Computed values

SevenNet-0 (machine-learned potential) run on Ta₂PbK₂O₇ in I4/mmm finished: lowest optical phonon at the zone centre (negative if imaginary) = -75.70 cm⁻¹
MACE-MPA-0 (machine-learned potential) run on V2Pd3Pt3 in Fmmm finished: lowest optical phonon at the zone centre (negative if imaginary) = 39.30 cm⁻¹
rev-vdW-DF2 run on SnHfSe₄ in P3̄m1, +1% biaxial strain in the (0001) plane finished: lowest optical phonon at the zone centre (negative if imaginary) = 22.49 cm⁻¹
r2SCAN+D3(BJ) run on C₅H₅BrClN in Pca2₁ finished: lowest optical phonon at the zone centre (negative if imaginary) = 17.42 cm⁻¹
PET-MAD-S 1.6 (machine-learned potential) run on K2SnAs2 in Ibam finished: lowest optical phonon at the zone centre (negative if imaginary) = 41.43 cm⁻¹
PBEsol run on ZnBe₂CdS₄ in P3m1 finished: lowest optical phonon at the zone centre (negative if imaginary) = 45.33 cm⁻¹, mean electronic relative permittivity = 5.857, long-wavelength refractive index (mean over directions) = 2.420
PET-OMat-S (machine-learned potential) run on PbZn2STe2 in Imm2 finished: lowest optical phonon at the zone centre (negative if imaginary) = 33.34 cm⁻¹
SevenNet-0 (machine-learned potential) run on BaSrCu2S2F2 in P4mm finished: lowest optical phonon at the zone centre (negative if imaginary) = 29.61 cm⁻¹
MACE-MPA-0 (machine-learned potential) run on GaNaGeO₄ in I4̄ finished: lowest optical phonon at the zone centre (negative if imaginary) = 118.0 cm⁻¹
PET-OMat-S (machine-learned potential) run on Ni₃IrTi₄ in R3̄m finished: lowest optical phonon at the zone centre (negative if imaginary) = -65.92 cm⁻¹
MACE-MPA-0 (machine-learned potential) run on Pd₇Ti₂ in C2/m finished: lowest optical phonon at the zone centre (negative if imaginary) = -99.94 cm⁻¹
PET-MAD-S 1.6 (machine-learned potential) run on InAg₂ZnLa₄ in R3̄m finished: lowest optical phonon at the zone centre (negative if imaginary) = 42.84 cm⁻¹
PET-OMat-S+D3(BJ) (machine-learned potential) run on LiNa2VSe4 in I-42m finished: lowest optical phonon at the zone centre (negative if imaginary) = -65.83 cm⁻¹
PBEsol run on CoPbF₄ in C2/m finished: lowest optical phonon at the zone centre (negative if imaginary) = 64.72 cm⁻¹
MACE-MPA-0 (machine-learned potential) run on IrBiF₆ in R3̄ finished: lowest optical phonon at the zone centre (negative if imaginary) = 107.9 cm⁻¹
PBEsol run on Al₂CuNi in Cmme finished: lowest optical phonon at the zone centre (negative if imaginary) = 109.9 cm⁻¹
vdW-DF2 run on Al₂BaS₄ in I422 finished: lowest optical phonon at the zone centre (negative if imaginary) = 44.00 cm⁻¹
SevenNet-l3i5 (machine-learned potential) run on Al₃CuCo₄ in R3̄m finished: lowest optical phonon at the zone centre (negative if imaginary) = 142.2 cm⁻¹
PBEsol run on SrCdPBr in R3m finished: lowest optical phonon at the zone centre (negative if imaginary) = 70.28 cm⁻¹
SevenNet-0 (machine-learned potential) run on Hf₅Ta₂ in C2/m finished: lowest optical phonon at the zone centre (negative if imaginary) = 52.04 cm⁻¹
MACE-MPA-0 (machine-learned potential) run on Mg3Co4Ga in P4/mmm finished: lowest optical phonon at the zone centre (negative if imaginary) = 88.67 cm⁻¹
PET-MAD-S 1.6 (machine-learned potential) run on SnGe₁₄Si in R3m finished: lowest optical phonon at the zone centre (negative if imaginary) = 28.33 cm⁻¹
PET-OMat-S (machine-learned potential) run on BaMn2F6 in P-31m finished: lowest optical phonon at the zone centre (negative if imaginary) = 67.15 cm⁻¹
PBEsol run on CaGaAsO in P63mc finished: lowest optical phonon at the zone centre (negative if imaginary) = 54.87 cm⁻¹, mean electronic relative permittivity = 7.958, long-wavelength refractive index (mean over directions) = 2.821
MACE-MPA-0 (machine-learned potential) run on Bi₂GaIn in P3m1 finished: lowest optical phonon at the zone centre (negative if imaginary) = 28.78 cm⁻¹
PET-OMat-S+D3(BJ) (machine-learned potential) run on Ca2MnSbO6 in C2/m (remark: not the ground state) finished: lowest optical phonon at the zone centre (negative if imaginary) = 80.15 cm⁻¹
r2SCAN+rVV10 run on MnCa₂I₆ in P3̄1m finished: lowest optical phonon at the zone centre (negative if imaginary) = 28.25 cm⁻¹
vdW-DF-C09 run on Zn₂Rh₃Ba in P6/mmm finished: lowest optical phonon at the zone centre (negative if imaginary) = 22.96 cm⁻¹
PET-OMAD-S (machine-learned potential) run on Mg₆PdCa in P4/mmm finished: lowest optical phonon at the zone centre (negative if imaginary) = 52.43 cm⁻¹
MACE-MPA-0 (machine-learned potential) run on MoCr₄Hf₂Ta in Pmmm finished: lowest optical phonon at the zone centre (negative if imaginary) = -29.52 cm⁻¹
PET-MAD-S 1.6+D3(BJ) (machine-learned potential) run on MgZnSe2 in P-6m2, +1% uniaxial strain along [0001] finished: lowest optical phonon at the zone centre (negative if imaginary) = -107.7 cm⁻¹
EAM (force field) run on NiFe₅Co₄ in P2/m (remark: doubtful) finished: lowest optical phonon at the zone centre (negative if imaginary) = 46.96 cm⁻¹